First-principles data

## the reaction HfHCp(NH)* → HfCp(NH)* + H* on Hf/N-terminated HfN(100)
rev-vdW-DF2 results
Hf-H distance in the transition state (breaking bond): 3.38 Å
magnitude of the transition state's imaginary frequency (rigid slab): 378 cm-1
net Bader charge on the adsorbate in the transition state: -0.84 e
zero-point correction to the forward barrier: -0.08 eV